Simulation summary

CdHg2S3 (P3m1) was studied in r2SCAN meta-GGA, where its computed smallest direct gap equals 0.241 eV.
GeP4Pb2Sn (I-4) was studied in DFT-LDA (remark: doubtful: the gap is so narrow that the bands may be crossed or inverted), where its computed smallest direct gap equals 0.442 eV.
Within r2SCAN meta-GGA, Sc3In3GaN7 (R3m) (-1% biaxial strain in the (0001) plane) is found to have a computed smallest direct gap of 1.304 eV.
Within HSE06 hybrid DFT, magnesium sulphide (MgS) (R3m) is found to have a computed smallest direct gap of 4.554 eV.